{"compound": "LiCaZn3Al4", "space_group": "P4/mmm", "method": "PBEsol", "rigidity modulus [GPa]": 42, "Young's modulus [GPa]": 103}
{"compound": "Sn2SbAs", "space_group": "R-3m", "system": "spin-orbit: if heavy", "method": "Eliashberg theory (on r2SCAN's linear response, with PBEsol's spin-orbit correction)", "superconducting transition temperature from isotropic Eliashberg theory [K]": 1.6, "anisotropic Eliashberg Tc with the r2SCAN functional (incl. SOC correction, if any) [K]": 1.6, "EPC constant λ": 0.57, "ω_log (r2SCAN, with any SOC correction) [meV]": 11.5, "Sommerfeld constant from r2SCAN with any spin-orbit coupling correction included [mJ/(mol K²)]": 4.75, "defect-free London length λL calculated with r2SCAN, including the spin-orbit correction if any [nm]": 30}
{"compound": "SnIF", "space_group": "P2_1", "method": "r2SCAN", "calculated energy gap [eV]": 2.51}
{"compound": "KNaSb2Se4", "space_group": "P2/c", "method": "HSE06", "calculated minimum direct band gap [eV]": 1.49, "calculated band-gap energy (incl. SOC) [eV]": 1.35}
{"compound": "K3V4O10(BO3)", "space_group": "P3", "method": "HSE06, on the structure from HSEsol, of the electrons alone, at long wavelengths", "refractive index n (HSE06)": 1.861, "birefringence at the HSE06 level": 0.359}
{"compound": "wurtzite AlP", "observed": "AlP (cubic, F-43m): smallest direct gap 3.6 eV (4.2 K, at Γ point)", "method": "r2SCAN+rVV10", "calculated minimum direct band gap [eV]": 2.90}
{"compound": "Cs2Sn5Si3B16N16F24", "space_group": "P1", "system": "gap: HSE06, wavelength: 589, thickness: 500", "method": "r2SCAN with independent particles and HSE06's gap, at 589 nm", "refractive index n at 589 nm (below the direct band gap)": 1.62, "refractive-index anisotropy Δn at 589 nm (when below the direct energy gap)": 0.151}
{"compound": "TiBeGe", "space_group": "P6_3/mmc", "method": "r2SCAN", "density [g/cc]": 5.40, "decomposition energy (negative if stable) [meV/atom]": 26, "E_coh [eV per atom]": 4.58, "DOS at the Fermi level [per eV per atom]": 0.22}